According to r2SCAN meta-GGA, the (131) facet of InSn3Y2 (Cmmm, orthorhombic) has a surface energy of 0.75 J/m².